Computed values

Formula & Case & Method & Remark & Arrhenius E$_{a}$ of the reaction from the adsorbed state at 250 °C [eV] & log10(k/s⁻¹) from the adsorbed state at 250 °C & log10 of the reactive sticking probability at 250 °C \\
\hline
amorphous SiO$_{2}$ surface with an OH density of 4.1 nm⁻² & reaction O-H* + HfCp(NMe2)3 → O-Hf(C5H5)(NMe2)2* + HNMe2 (HfCp(NMe2)3 = (cyclopentadienyl)tris(dimethylamido)hafnium) at a full inhibitor layer of butanoic acid (bound by nPrCOOH + OH* → C4H7O2* + H2O; 3.4 per nm²), 1.45 nm² cell, gas at 10 Pa & transition-state theory on optB88-vdW//r²SCAN+rVV10 & not checked against measurements; from a constrained structure, not a true saddle; one patch of a glass that a learned potential made; the slab has a lower form; with estimated vibrations & 1.19 & -1.2 & -9.9 \\